beta-sulfur trioxide (102̄) was studied in DFT (r2SCAN), where its surface energy equals 0.03 J/m2.
Within r²SCAN+U, the (011) surface of Ni7Ga2O10 (P1) is found to have a surface energy of 1.52 J/m2.
monoclinic TiV₅C₃ (101̄) (C2/m, monoclinic) was studied in r²SCAN+rVV10, where its surface energy equals 3.24 J/m2.
Within DFT (r2SCAN), cubic Fe₃Ni₄Al₈ (211) (Pm3̄m, cubic) is found to have a surface energy of 2.18 J/m2.